monoclinic AlIn₂Cu₃O₆ (space group C2/m) | PET-OMat-S (machine-learned potential) (remark: without LO-TO splitting) | maximum zone-center phonon frequency (no LO-TO splitting) 668 cm-1
Pt3Se2 (space group R32) | BLYP | electronic density of states near the Fermi level (within about 0.2 eV) 0.378 states/eV per atom
rhombohedral CdIr₂Ba (space group R3̄m) | r2SCAN | formation energy from the elements -0.12 eV atom⁻¹
tetragonal Ba₂FrF₅ (space group I4/mmm) | HSE06 | volume 24.0 A^3/atom